Calculated properties

r2SCAN on r2SCAN+rVV10 geometries run on hydroxylated monoclinic HfO2(-111), with 2.3 terminal OH and 2.3 bridging OH per nm², surface O atom (bonded to 3 Hf, and to Hf of the adsorbate; 1.3 Å below the adsorbate-free surface's top heavy atom) beside reacted HfI4 (split into HfI3 (on Hf and O) and I (on Hf)), coverage 0.76 per nm² (remark: other products may be lower) finished: Bader charge of O (ground state) = -1.33 e, Bader charge of O (with the core hole, counting its charge) = -0.82 e
r2SCAN on r2SCAN+rVV10 geometries run on α-cristobalite SiO2(101) with 4.9 single silanols per nm², surface O atom (bonded to H and Si, and to Hf of the adsorbate; level with the adsorbate-free surface's top heavy atom) beside the adsorbed product of the step O-HfCl2(OH)* + H2O → O-HfCl(OH)2* + HCl (earlier: HfCl4 binds at O-H and loses Cl as HCl, then H2O replaces the grafted group's Cl with OH, releasing HCl), coverage 0.61 per nm² (remark: the product may have lower forms) finished: Bader charge of O (ground state) = -1.45 e, Bader charge of O (with the core hole, counting its charge) = -0.87 e
DFT (r2SCAN) run on wurtzite zinc(II) oxide [P63mc], Li dopant on a Zn site adjacent to a Si dopant on a Zn site, charge +1, atom: O with 1 Si at 1.64 Å, 2 Zn at 2.06 Å and 1 Li at 2.22 Å, 1.6 Å from the defect finished: Bader charge of O (ground state) = -1.51 e, change in the Bader charge of O (from the perfect crystal) = -0.24 e
r2SCAN on r2SCAN+rVV10 geometries run on bare α-Al2O3(0001), surface O atom (bonded to 5 Al; 2.1 Å below the adsorbate-free surface's top heavy atom; one of 3 alike) beside the adsorbed product of the step SiMe3Cl → SiMe3* + Cl*, coverage 0.73 per nm² (remark: the product may have lower forms) finished: Bader charge of O (ground state) = -1.70 e, Bader charge of O (with the core hole, counting its charge) = -0.99 e, range of the initial-state O 1s shifts over the like atoms (highest less lowest) = 0.27 eV
DFT (r2SCAN) run on IGZO [P2/m], Sn dopant on a Ga site adjacent to antisite Zn on the Ga sublattice, host with row-type Ga–Zn order, defect in charge state q = 0 finished: Bader charge of O (one atom 1.3 Å from the defect's centre) = -1.29 e, Bader charge of O (one atom 1.5 Å from the defect's centre) = -1.29 e, Bader charge of Zn (one atom 1.6 Å from the defect's centre) = 1.33 e, Bader charge of O (mean over 2 atoms 2.7 Å from the defect's centre) = -1.29 e, Bader charge of O (mean over 2 atoms 2.8 Å from the defect's centre) = -1.30 e, Bader charge of Zn (mean over 4 atoms 2.9 Å from the defect's centre) = 1.33 e
DFT (r2SCAN) run on β-gallia, N in an interstitial position, net charge +3 e (remark: metastable, as the same atoms form a lower defect) finished: Bader charge of O (one atom 3.0 Å from the defect's centre) = -1.30 e, Bader charge of Ga (mean over 2 atoms 3.0 Å from the defect's centre) = 1.99 e, Bader charge of O (mean over 2 atoms 3.4 Å from the defect's centre) = -1.29 e, Bader charge of O (mean over 2 atoms 4.1 Å from the defect's centre) = -1.30 e, Bader charge of Ga (one atom 4.1 Å from the defect's centre) = 1.96 e
DFT (r2SCAN) run on ordered Hf0.5Zr0.5O2 [Pc], Al dopant on a Zr site adjacent to H in an interstitial position, polar orthorhombic phase, Hf and Zr in alternate (001) planes, charge 0, atom: O with 1 H at 0.98 Å, 1 Al at 1.96 Å, 1 Hf at 2.38 Å and 1 Zr at 2.45 Å, 1.0 Å from the defect finished: Bader charge of O (ground state) = -1.45 e, change in the Bader charge of O (from the perfect crystal) = -0.13 e
DFT (r2SCAN) run on monoclinic zirconium oxide [P21/c], C in an interstitial position, net charge +4 e finished: Bader charge of O (mean over 3 atoms 1.3 Å from the defect's centre) = -1.28 e, Bader charge of Zr (one atom 2.5 Å from the defect's centre) = 2.59 e, Bader charge of O (one atom 2.6 Å from the defect's centre) = -1.35 e, Bader charge of Zr (one atom 2.8 Å from the defect's centre) = 2.64 e, Bader charge of Zr (one atom 2.9 Å from the defect's centre) = 2.66 e, Bader charge of O (mean over 2 atoms 2.9 Å from the defect's centre, the lower in value of 2 sorts there) = -1.35 e
r2SCAN on r2SCAN+rVV10 geometries run on uncovered, distorted (100) face of TaN in its cubic phase, O atom (in C2H3O; bonded to C, and to Ta of the surface) of reacted acetic acid (split into C2H3O (on Ta) and OH (on Ta)), surface coverage 0.65 nm⁻² (remark: the thin slab distorts; the surface is metastable, as it has a lower form; other products may be lower) finished: Bader charge of O (ground state) = -1.19 e, Bader charge of O (with the core hole, counting its charge) = -0.75 e, adsorbate's gain of Bader electrons with the core hole (which overstates the charge transfer) = 0.81
r2SCAN on r2SCAN+rVV10 geometries run on bare NiSi(010), in the setting Pnma, whose b is the shortest axis, O atom (bonded to C; one of 4 alike) of intact adsorbed Mo(CO)6, coverage 0.89 per nm² (remark: the thin slab distorts; the surface is metastable, as it has a lower form; at best metastable, as a reacted form is lower; a bond of the surface opens) finished: Bader charge of O (ground state) = -1.15 e, Bader charge of O (with the core hole, counting its charge) = -0.73 e, adsorbate's gain of Bader electrons with the core hole (which overstates the charge transfer) = 0.80, range of the initial-state O 1s shifts over the like atoms (highest less lowest) = 0.27 eV
r2SCAN on r2SCAN+rVV10 geometries run on clean Rh(111), O atom (bonded to C, and to Rh of the surface) of intact adsorbed acetic acid, surface coverage 1.01 nm⁻² finished: Bader charge of O (ground state) = -1.17 e, Bader charge of O (with the core hole, counting its charge) = -0.73 e, adsorbate's gain of Bader electrons with the core hole (which overstates the charge transfer) = 0.56
r2SCAN on r2SCAN+rVV10 geometries run on pristine (101) facet of anatase TiO2, surface O atom (bonded to 2 Ti, and to Hf of the adsorbate; level with the adsorbate-free surface's top heavy atom; one of 2 alike) beside the adsorbed product of the step Hf(NMe2)4 → Hf(NMe2)3* + NMe2*, surface coverage 0.86 nm⁻² (remark: the product may have lower forms) finished: Bader charge of O (ground state) = -1.20 e, Bader charge of O (with the core hole, counting its charge) = -0.77 e
r2SCAN on r2SCAN+rVV10 geometries run on clean Ru(0001), O atom (bonded to C, and to Ru of the surface) of intact adsorbed acetic acid, surface coverage 0.99 nm⁻² finished: Bader charge of O (ground state) = -1.20 e, Bader charge of O (with the core hole, counting its charge) = -0.74 e, adsorbate's gain of Bader electrons with the core hole (which overstates the charge transfer) = 0.57
DFT (r2SCAN) run on zircon (ZrSiO4), O vacancy, charge +2, atom: O with 2 Si at 1.65 to 1.75 Å and 1 Zr at 2.33 Å, 4.2 Å from the defect finished: Bader charge of O (ground state) = -1.61 e, change in the Bader charge of O (from the perfect crystal) = -0.13 e
DFT (r2SCAN) run on an extra O atom in amorphous Ta4N, in one cell, at the highest saddle of the easiest endless path, with nearby atoms Ta 2.02, Ta 2.05, Ta 2.08, Ta 2.09 Å away (remark: a learned potential made the glass) finished: Bader charge of O = -1.34 e, rough partial volume of O = 8.6 Å³, largest displacement of a host atom (one of Ta) = 0.24 Å